Simulation summary

PBEsol gives Br substituting for I in a sheet of Ca2MnI6 (1 in 24) a substitution energy of -0.50 eV.